First-principles data

adsorbate-free Rh (111) facet, surface Rh atom (bonded to 9 Rh, and to C and 2 Co of the adsorbate; level with the adsorbate-free surface's top heavy atom) beside reacted dicobalt hexacarbonyl tert-butylacetylene (split into C10H10Co2O4 (on Rh) and 2 × CO (on Rh)), adsorption density 1.01 nm⁻² / r²SCAN+rVV10 (remark: other products may be lower) / smallest bond length d(Rh–Rh) 2.62 Å / maximum Rh–Rh bond length 2.78 Å / d(Rh–C_ads) 2.12 Å / distance from Rh to the nearest Co atom of the adsorbate 2.48 Å / longest surface–adsorbate Rh–Co bond 2.61 Å